Calculated properties

[r²SCAN+rVV10] tetragonal La2BiN [P4/nmm, #129]: calculated band-gap energy (incl. SOC) = 0.00 eV
[r²SCAN] stannite Ag2ZnSnS4(101) surface, terminated by a half layer of Zn, with S beneath: mean in-plane tensile surface stress = -0.2 N/m